Relaxed structures from a DFT study of the etch step (*N)2Si(OH)2 + H2O(g) + H2O(g) → (*N)Si(OH)3 + *NH + H2O(g) (H2O breaking the Si-N back bond, with a second H2O as the proton's relay; once the site has reacted with 1 H2O; the site also has a dative bond to *NH2) on β-Si3N4(0001) with 6.0 NH2 and 6.0 NH per nm²

They can include metastable forms, forms that only their symmetry keeps from distorting, and reference structures, such as a clean host or a free molecule. Many lattices were held, and may come from another functional. Learned potentials proposed many of the starting structures, and made any amorphous part.

A slab (48 H, 68 N, 3 O and 45 Si atoms), relaxed in r2SCAN+rVV10 with the first 60 atoms held:
164
Lattice="13.1581 0 0 -6.5791 11.3953 0 0 0 27.5" pbc="T T F"
H 10.907 0.976 6
H 6.859 1.361 6
H 1.971 1.461 6
H 4.328 4.775 6
H 0.28 5.159 6
H 8.55 5.26 6
H -2.251 8.573 6
H 6.859 8.958 6
H 1.971 9.058 6
H 4.546 1.866 6.36
H -0.657 2.727 6.36
H 9.268 3.005 6.359
H -2.033 5.664 6.36
H 5.922 6.525 6.36
H 2.69 6.803 6.359
H 4.546 9.463 6.36
H -0.657 10.323 6.36
H -3.89 10.602 6.359
N 8.772 0 7.197
Si 10.487 0.212 7.197
Si 7.731 1.378 7.197
Si 1.52 2.207 7.197
N -0.203 2.392 7.197
N 4.609 2.426 7.197
N 8.752 2.779 7.197
N 2.193 3.798 7.197
Si 3.908 4.011 7.197
Si 1.152 5.177 7.197
Si 8.099 6.006 7.197
N -1.97 6.225 7.197
N 6.376 6.19 7.197
N 2.173 6.577 7.197
N -4.386 7.597 7.197
Si -2.672 7.809 7.197
Si 7.731 8.975 7.197
Si 1.52 9.804 7.197
N -0.203 9.989 7.197
N 4.609 10.023 7.197
N -4.406 10.375 7.197
N 4.386 0 8.649
N 10.985 1.02 8.649
N 1.97 1.372 8.649
N 6.782 1.406 8.649
Si 5.059 1.591 8.649
Si -1.152 2.42 8.649
Si 9.251 3.586 8.649
N -2.193 3.798 8.649
N 4.406 4.818 8.649
N 0.203 5.205 8.649
N 8.549 5.171 8.649
Si -1.52 5.39 8.649
Si 5.427 6.218 8.649
Si 2.672 7.384 8.649
N 4.386 7.597 8.649
N -2.173 8.617 8.649
N 1.97 8.969 8.649
N 6.782 9.003 8.649
Si 5.059 9.188 8.649
Si -1.152 10.017 8.649
Si -3.908 11.183 8.649
N 8.791 0.009 10.145
Si 10.516 0.208 10.122
Si 7.74 1.39 10.101
Si 1.508 2.209 10.087
N -0.22 2.409 10.119
N 4.626 2.421 10.086
N 8.768 2.79 10.096
N 2.188 3.795 10.138
Si 3.908 3.998 10.109
Si 1.158 5.185 10.105
Si 8.073 5.996 10.105
N -1.964 6.216 10.086
N 6.346 6.167 10.106
N 2.176 6.589 10.088
N 8.763 7.584 10.131
Si -2.676 7.799 10.095
Si 7.737 8.977 10.101
Si 1.517 9.809 10.102
N -0.209 9.989 10.09
N 4.626 10.014 10.099
N -4.382 10.358 10.082
N 1.971 1.31 11.444
N 6.792 1.428 11.549
Si -1.508 5.398 11.541
Si 2.677 7.397 11.543
N -2.18 8.606 11.546
N 1.956 8.967 11.549
Si -3.886 11.169 11.532
N 11.046 0.994 11.614
Si 5.069 1.597 11.551
Si -1.144 2.427 11.583
Si 9.243 3.603 11.556
N -2.191 3.803 11.647
N 4.347 4.796 11.581
N 0.21 5.207 11.559
N 8.526 5.171 11.559
Si 5.391 6.176 11.57
N 4.393 7.592 11.633
N 6.801 9.029 11.56
Si 5.082 9.174 11.554
Si -1.154 10 11.55
N -2.174 11.388 11.645
H 2.229 1.951 12.189
N 4.526 2.454 12.915
N 8.756 2.711 12.932
N 6.409 6.198 12.941
N -2.064 6.254 12.903
N 2.205 6.515 12.917
N -0.163 9.988 12.94
N 4.563 10.025 12.941
Si 10.451 0.179 13.049
Si 7.71 1.356 13.01
Si 1.145 5.189 13.034
Si 8.102 6.013 13.017
Si -2.701 7.827 13.003
Si 7.714 8.977 13.031
Si 1.53 9.785 13.015
N -4.382 10.337 12.964
Si 3.8 3.997 13.053
N 2.167 11.382 13.149
N -0.306 2.586 13.228
N 8.755 7.608 13.178
N 2.083 3.766 13.309
H -0.551 3.56 13.492
H 4.051 1.809 13.554
H -2.455 5.622 13.601
H 2.964 6.456 13.599
H 6.047 6.838 13.648
H 4.163 9.382 13.626
H -3.574 10.17 13.574
H -0.492 10.688 13.608
H 9.473 2.744 13.651
H -1.011 2.086 13.798
H 2.15 0.443 13.976
O 2.486 1.315 14.288
N 6.702 1.289 14.402
Si 1.333 2.502 14.405
N 4.281 4.897 14.447
N 8.668 5.179 14.426
N 0.062 5.271 14.373
H -0.577 6.052 14.409
N -2.25 8.721 14.41
N 6.719 8.909 14.438
N 2.106 8.965 14.418
N 10.852 0.972 14.52
H 5.976 1.985 14.514
H -1.273 8.946 14.536
H 8.288 4.255 14.582
H 5.266 5.033 14.626
H 1.816 8.009 14.569
H 6.069 9.669 14.589
H 11.756 0.889 14.994
H 10.099 1.08 15.182
H 7.128 1.024 15.278
O 0.26 1.431 15.345
H 3.77 4.629 15.281
H 0.496 5.047 15.261
H 8.618 5.732 15.273
H -2.684 8.416 15.271
H 7.224 8.687 15.286
H 2.094 9.504 15.273
O 1.629 3.455 15.776
H 0.821 0.852 15.868
H 1.203 3.06 16.543

A slab (48 H, 68 N, 3 O and 45 Si atoms), relaxed in r2SCAN+rVV10 with the first 60 atoms held:
164
Lattice="13.1581 0 0 -6.5791 11.3953 0 0 0 27.5" pbc="T T F"
H 10.907 0.976 6
H 6.859 1.361 6
H 1.971 1.461 6
H 4.328 4.775 6
H 0.28 5.159 6
H 8.55 5.26 6
H -2.251 8.573 6
H 6.859 8.958 6
H 1.971 9.058 6
H 4.546 1.866 6.36
H -0.657 2.727 6.36
H 9.269 3.005 6.359
H -2.033 5.664 6.36
H 5.922 6.525 6.36
H 2.689 6.803 6.359
H 4.546 9.463 6.36
H -0.657 10.323 6.36
H -3.89 10.602 6.359
N 8.772 0 7.197
Si 10.487 0.212 7.197
Si 7.731 1.379 7.197
Si 1.52 2.207 7.197
N -0.203 2.392 7.197
N 4.609 2.426 7.197
N 8.752 2.779 7.197
N 2.193 3.798 7.197
Si 3.908 4.011 7.197
Si 1.152 5.177 7.197
Si 8.099 6.006 7.197
N -1.97 6.225 7.197
N 6.376 6.191 7.197
N 2.173 6.577 7.197
N -4.386 7.597 7.197
Si -2.672 7.809 7.197
Si 7.731 8.975 7.197
Si 1.52 9.804 7.197
N -0.203 9.989 7.197
N 4.609 10.023 7.197
N -4.406 10.375 7.197
N 4.386 0 8.649
N 10.985 1.02 8.649
N 1.97 1.372 8.649
N 6.783 1.406 8.649
Si 5.059 1.591 8.649
Si -1.152 2.42 8.649
Si 9.251 3.586 8.649
N -2.193 3.799 8.649
N 4.406 4.818 8.649
N 0.203 5.205 8.649
N 8.549 5.171 8.649
Si -1.52 5.389 8.649
Si 5.427 6.218 8.649
Si 2.672 7.384 8.649
N 4.386 7.597 8.649
N -2.173 8.617 8.649
N 1.97 8.969 8.649
N 6.782 9.003 8.649
Si 5.059 9.188 8.649
Si -1.152 10.017 8.649
Si -3.908 11.183 8.649
N 8.765 0.001 10.126
Si 10.484 0.198 10.095
Si 7.736 1.395 10.102
Si 1.502 2.215 10.091
N -0.222 2.4 10.086
N 4.632 2.421 10.093
N 8.759 2.798 10.097
Si 3.919 4 10.118
Si 1.159 5.19 10.123
Si 8.084 6.005 10.099
N -1.935 6.215 10.103
N 6.359 6.183 10.09
N 2.178 6.593 10.095
N -4.382 7.592 10.131
Si -2.658 7.796 10.103
Si 7.744 8.983 10.1
Si 1.508 9.804 10.099
N -0.215 9.983 10.091
N 4.619 10.015 10.09
N -4.378 10.369 10.091
N 2.196 3.801 10.175
N 10.969 1.005 11.544
N 2.005 1.334 11.453
Si -1.182 2.408 11.53
Si 2.683 7.407 11.546
Si -3.879 11.181 11.541
N 6.795 1.432 11.558
Si 5.074 1.59 11.555
Si 9.245 3.611 11.557
N -2.191 3.806 11.647
N 4.403 4.803 11.584
N 0.243 5.204 11.612
N 8.541 5.187 11.554
Si -1.487 5.383 11.567
Si 5.416 6.216 11.551
N 4.398 7.612 11.63
N -2.161 8.605 11.556
N 1.959 8.974 11.554
N 6.81 9.05 11.56
Si 5.087 9.199 11.552
Si -1.142 10.001 11.558
N -2.167 11.386 11.657
H 2.219 1.971 12.216
N -0.187 2.408 12.9
N 4.512 2.446 12.922
N 8.752 2.737 12.942
N -2.046 6.247 12.935
N 6.454 6.288 12.895
N 2.245 6.502 12.922
N -0.141 10.009 12.942
N 4.578 10.067 12.933
Si 10.477 0.236 13.02
Si 7.722 1.372 13.02
H 0.344 1.56 13.048
Si 8.132 6.052 13
Si -2.671 7.839 13.02
Si 7.727 9.004 13.032
Si 1.554 9.81 13.017
N -4.411 10.4 12.986
Si 3.962 4.06 13.1
Si 1.179 5.174 13.093
N 8.771 0.01 13.177
N -4.373 7.644 13.177
H 4.135 1.801 13.614
H 9.508 2.696 13.625
N 2.265 3.894 13.583
H -2.515 5.62 13.595
H 3.026 6.462 13.58
H 6.095 6.936 13.595
H 4.177 9.435 13.627
H -3.624 10.277 13.631
H -0.48 10.701 13.613
H -0.65 2.693 13.748
H 1.952 0.619 14.115
H -0.643 6.004 14.284
N 6.712 1.297 14.417
N 4.588 4.965 14.417
H 5.58 5.149 14.437
N 8.675 5.212 14.409
N -2.219 8.737 14.419
N 6.727 8.915 14.436
N 2.135 8.974 14.41
N 10.874 1.104 14.465
H 8.366 4.256 14.526
N 0.142 5.387 14.488
H 1.867 8.006 14.521
H 6.042 2.039 14.572
H -1.243 8.962 14.554
H 6.066 9.666 14.58
O 2.347 1.283 14.711
H 11.821 1.237 14.793
Si 1.947 2.849 14.931
H 10.279 0.855 15.245
H 7.187 1.047 15.275
H 0.048 3.821 15.303
H 4.236 4.653 15.315
H 8.601 5.734 15.272
H 0.678 5.779 15.258
H -2.665 8.451 15.28
H 7.237 8.716 15.287
H 2.077 9.483 15.281
O 0.441 2.942 15.554
O 3.016 3.309 16.113
H 2.947 2.786 16.915

A slab (48 H, 68 N, 3 O and 45 Si atoms), relaxed in r2SCAN+rVV10 with the first 60 atoms held:
164
Lattice="13.1581 0 0 -6.5791 11.3953 0 0 0 27.5" pbc="T T F"
H 10.907 0.976 6
H 6.859 1.361 6
H 1.971 1.461 6
H 4.328 4.775 6
H 0.28 5.159 6
H 8.55 5.26 6
H -2.251 8.573 6
H 6.859 8.958 6
H 1.971 9.058 6
H 4.546 1.866 6.36
H -0.657 2.727 6.36
H 9.269 3.005 6.359
H -2.033 5.664 6.36
H 5.922 6.525 6.36
H 2.689 6.803 6.359
H 4.546 9.463 6.36
H -0.657 10.323 6.36
H -3.89 10.602 6.359
N 8.772 0 7.197
Si 10.487 0.212 7.197
Si 7.731 1.379 7.197
Si 1.52 2.207 7.197
N -0.203 2.392 7.197
N 4.609 2.426 7.197
N 8.752 2.779 7.197
N 2.193 3.798 7.197
Si 3.908 4.011 7.197
Si 1.152 5.177 7.197
Si 8.099 6.006 7.197
N -1.97 6.225 7.197
N 6.376 6.191 7.197
N 2.173 6.577 7.197
N -4.386 7.597 7.197
Si -2.672 7.809 7.197
Si 7.731 8.975 7.197
Si 1.52 9.804 7.197
N -0.203 9.989 7.197
N 4.609 10.023 7.197
N -4.406 10.375 7.197
N 4.386 0 8.649
N 10.985 1.02 8.649
N 1.97 1.372 8.649
N 6.783 1.406 8.649
Si 5.059 1.591 8.649
Si -1.152 2.42 8.649
Si 9.251 3.586 8.649
N -2.193 3.799 8.649
N 4.406 4.818 8.649
N 0.203 5.205 8.649
N 8.549 5.171 8.649
Si -1.52 5.389 8.649
Si 5.427 6.218 8.649
Si 2.672 7.384 8.649
N 4.386 7.597 8.649
N -2.173 8.617 8.649
N 1.97 8.969 8.649
N 6.782 9.003 8.649
Si 5.059 9.188 8.649
Si -1.152 10.017 8.649
Si -3.908 11.183 8.649
N 8.764 0.007 10.124
Si 10.482 0.199 10.097
Si 7.735 1.4 10.103
Si 1.505 2.212 10.084
N -0.224 2.398 10.089
N 4.633 2.425 10.089
N 8.763 2.799 10.1
Si 3.917 4.001 10.114
Si 1.158 5.189 10.132
Si 8.083 6.001 10.102
N -1.928 6.214 10.107
N 6.357 6.177 10.093
N 2.176 6.594 10.094
N 8.775 7.587 10.13
Si -2.66 7.792 10.103
Si 7.744 8.98 10.1
Si 1.507 9.81 10.098
N -0.215 9.984 10.091
N 4.62 10.019 10.09
N -4.38 10.365 10.089
N 2.194 3.798 10.173
N 2.042 1.335 11.434
Si -1.201 2.397 11.529
Si 2.692 7.422 11.533
N 1.962 8.984 11.548
Si -3.871 11.17 11.538
N 10.962 0.998 11.559
N 6.791 1.438 11.558
Si 5.071 1.594 11.551
Si 9.246 3.612 11.565
N 4.382 4.813 11.58
N 0.254 5.189 11.635
N 8.539 5.185 11.558
Si -1.478 5.387 11.578
Si 5.412 6.213 11.554
N 4.406 7.617 11.618
N -2.175 8.612 11.552
N 6.811 9.057 11.561
Si 5.09 9.202 11.551
Si -1.144 9.998 11.556
N -2.184 3.805 11.653
N -2.162 11.386 11.658
H 2.38 1.959 12.163
H 0.641 2.821 12.778
H 0.218 1.284 12.859
N -0.178 2.225 12.904
N 4.475 2.462 12.899
N 8.754 2.729 12.943
N -2.05 6.263 12.923
N 6.445 6.269 12.904
N 2.25 6.55 12.913
N -0.152 9.989 12.942
N 4.568 10.063 12.932
Si 10.449 0.223 13.028
Si 7.714 1.37 13.021
Si 8.129 6.049 13.007
Si -2.683 7.844 13.018
Si 7.724 9.01 13.037
Si 1.541 9.793 13.024
N -4.415 10.409 12.99
Si 3.912 4.071 13.088
Si 1.161 5.28 13.159
N -4.385 7.646 13.177
N 2.17 11.393 13.177
H 4.137 1.827 13.621
H 9.509 2.684 13.63
N 2.196 3.906 13.573
H -2.434 5.638 13.633
H 2.973 6.587 13.629
H 6.084 6.914 13.606
H 4.187 9.422 13.63
H -3.631 10.286 13.638
H -0.495 10.673 13.618
H 2.085 0.733 14.26
N 6.69 1.305 14.407
N 4.534 4.94 14.424
N 8.674 5.215 14.417
H -0.53 6.253 14.418
N -2.238 8.738 14.423
N 6.721 8.921 14.437
N 2.107 8.972 14.432
N 10.839 1.089 14.468
H 8.37 4.258 14.54
H 5.526 5.114 14.474
H 6.033 2.058 14.563
H -0.181 2.679 14.568
N 0.233 5.603 14.551
H 1.761 8.04 14.624
H -1.26 8.942 14.575
H 6.068 9.675 14.597
H 11.787 1.264 14.76
O 2.522 1.413 14.802
Si 1.91 2.927 14.984
H -0.038 4.845 15.164
H 10.274 0.82 15.263
H 7.141 1.03 15.269
H 4.122 4.728 15.324
H 8.604 5.738 15.28
H -2.694 8.444 15.276
H 7.222 8.693 15.287
H 2.096 9.537 15.271
O 0.334 2.867 15.403
O 2.74 3.556 16.252
H 2.671 3.061 17.072

A slab (48 H, 68 N, 3 O and 45 Si atoms), relaxed in r2SCAN+rVV10 with the first 60 atoms held:
164
Lattice="13.1581 0 0 -6.5791 11.3953 0 0 0 27.5" pbc="T T F"
H 10.907 0.976 6
H 6.859 1.361 6
H 1.971 1.461 6
H 4.328 4.775 6
H 0.28 5.159 6
H 8.55 5.26 6
H -2.251 8.573 6
H 6.859 8.958 6
H 1.971 9.058 6
H 4.546 1.866 6.36
H -0.657 2.727 6.36
H 9.269 3.005 6.359
H -2.033 5.664 6.36
H 5.922 6.525 6.36
H 2.689 6.803 6.359
H 4.546 9.463 6.36
H -0.657 10.323 6.36
H -3.89 10.602 6.359
N 8.772 0 7.197
Si 10.487 0.212 7.197
Si 7.731 1.379 7.197
Si 1.52 2.207 7.197
N -0.203 2.392 7.197
N 4.609 2.426 7.197
N 8.752 2.779 7.197
N 2.193 3.798 7.197
Si 3.908 4.011 7.197
Si 1.152 5.177 7.197
Si 8.099 6.006 7.197
N -1.97 6.225 7.197
N 6.376 6.191 7.197
N 2.173 6.577 7.197
N -4.386 7.597 7.197
Si -2.672 7.809 7.197
Si 7.731 8.975 7.197
Si 1.52 9.804 7.197
N -0.203 9.989 7.197
N 4.609 10.023 7.197
N -4.406 10.375 7.197
N 4.386 0 8.649
N 10.985 1.02 8.649
N 1.97 1.372 8.649
N 6.783 1.406 8.649
Si 5.059 1.591 8.649
Si -1.152 2.42 8.649
Si 9.251 3.586 8.649
N -2.193 3.799 8.649
N 4.406 4.818 8.649
N 0.203 5.205 8.649
N 8.549 5.171 8.649
Si -1.52 5.389 8.649
Si 5.427 6.218 8.649
Si 2.672 7.384 8.649
N 4.386 7.597 8.649
N -2.173 8.617 8.649
N 1.97 8.969 8.649
N 6.782 9.003 8.649
Si 5.059 9.188 8.649
Si -1.152 10.017 8.649
Si -3.908 11.183 8.649
Si 10.486 0.196 10.093
Si 7.74 1.385 10.098
Si 1.504 2.222 10.088
N -0.222 2.393 10.093
N 4.632 2.427 10.094
N 8.755 2.796 10.099
Si 3.916 4.008 10.108
Si 1.158 5.191 10.119
Si 8.085 6.004 10.099
N -1.93 6.215 10.106
N 6.359 6.184 10.09
N 2.175 6.594 10.094
N -4.381 7.59 10.127
Si -2.659 7.795 10.105
Si 7.741 8.98 10.101
Si 1.512 9.802 10.098
N -0.213 9.985 10.096
N 4.624 10.015 10.092
N -4.395 10.38 10.098
N 2.19 11.392 10.111
N 2.196 3.806 10.16
N 10.964 1.004 11.538
N 2.056 1.376 11.456
Si 5.084 1.581 11.54
Si -1.187 2.403 11.545
Si 5.414 6.226 11.548
Si 2.68 7.404 11.547
N 1.971 8.974 11.546
Si -3.888 11.19 11.547
N 6.802 1.388 11.555
Si 9.239 3.606 11.564
N 4.371 4.838 11.563
N 0.248 5.182 11.608
N 8.538 5.184 11.556
Si -1.483 5.381 11.573
N 4.394 7.617 11.64
N -2.181 8.614 11.558
N 6.807 9.019 11.555
Si 5.09 9.201 11.556
Si -1.153 10.005 11.554
N -2.175 11.389 11.637
N -2.197 3.805 11.657
H 2.347 2.017 12.191
H 0.614 1.826 12.882
N 4.629 2.479 12.93
N -2.029 6.264 12.935
N 6.446 6.265 12.902
N 2.22 6.508 12.928
N -0.144 9.994 12.929
N 4.602 10.072 12.944
Si 10.483 0.235 13.016
Si 7.747 1.334 13.005
N -0.274 2.3 12.963
N 8.738 2.728 12.952
Si 8.13 6.05 13
Si -2.683 7.842 13.022
Si 7.72 9.008 13.032
Si 1.544 9.787 13.015
N -4.46 10.404 12.955
Si 3.98 4.068 13.071
Si 1.182 5.16 13.094
N 2.203 11.366 13.132
N -4.384 7.645 13.172
N 2.279 3.847 13.528
H 5.368 2.304 13.64
H 9.522 2.636 13.603
H -0.26 3.094 13.589
H -2.486 5.636 13.601
H 2.981 6.503 13.608
H 6.086 6.917 13.599
H 4.209 9.437 13.639
H -0.705 9.989 13.775
H -3.998 10.72 13.801
H 3.695 1.676 14.138
N 10.795 1.141 14.445
N 6.759 1.482 14.431
N 4.593 4.908 14.426
N 0.117 5.179 14.435
N 8.689 5.218 14.405
H -0.667 5.816 14.402
N 6.739 8.912 14.449
N 2.08 8.965 14.43
H 8.436 4.246 14.513
H 5.577 5.116 14.49
N -2.153 8.66 14.464
H 11.664 1.622 14.604
H 1.794 8.008 14.583
H 6.091 9.665 14.632
H 6.374 0.647 14.851
O 3.055 1.585 14.896
H -1.279 8.342 14.863
Si 2.121 2.916 14.996
H 0.435 1.513 15.13
H 7.116 2.097 15.15
H -2.852 8.73 15.192
H 10.301 0.876 15.284
H 4.142 4.767 15.32
H 8.653 5.729 15.276
H 7.228 8.631 15.289
H 2.085 9.507 15.283
H 0.513 5.087 15.36
O 0.677 2.352 15.538
O 2.518 3.957 16.224
H 2.313 3.609 17.097
